crystal; system; method; remark; core-level Ta 4f7/2 binding energy (from the Fermi level, calibrated to one measured line) [eV]
distorted cubic TaN(100) without adsorbates; "surface Ta atom (bonded to 5 N, and to S of the adsorbate; 0.6 Å below the adsorbate-free surface's top heavy atom) beside reacted SF6 (split into F2S (on Ta) and 4 × F (on Ta)), θ = 0.65 nm⁻²"; r²SCAN ΔSCF on r²SCAN+rVV10 geometries; "its lab check passed, but had no case like this; the thin slab distorts; the surface is metastable, as it has a lower form; the slab is probably too thin, so it may be 0.4 eV off; its calibration, in a metal, may not carry over; other products may be lower"; 23.68